Crystal & System & Functional & Remark & Ti 2p3/2 core-level binding energy relative to E$_F$ (calibrated against one experimental peak) [eV] \\
\hline
bare TiN(100) & surface Ti atom (bonded to 5 N, and to N of the adsorbate; 0.1 Å below the adsorbate-free surface's top heavy atom) beside intact adsorbed Hf(NMe2)4, coverage 0.86 per nm² & r²SCAN ΔSCF on r²SCAN+rVV10 geometries & its lab check passed, but had no case like this; its calibration, in a metal, may not carry over & 454.63 \\
clean (001)-oriented C54 TiSi$_2$ surface & surface Ti atom (bonded to 8 Si, and to Cl of the adsorbate; level with the adsorbate-free surface's top heavy atom; one of 2 alike) beside intact adsorbed SiCl4, surface coverage 0.64 nm⁻² & RPBE ΔSCF on r²SCAN+rVV10 geometries & its lab check passed, but had no case like this; the thin slab distorts; the surface is metastable, as it has a lower form; its calibration, in a metal, may not carry over; at best metastable, as a reacted form is lower & 453.81 \\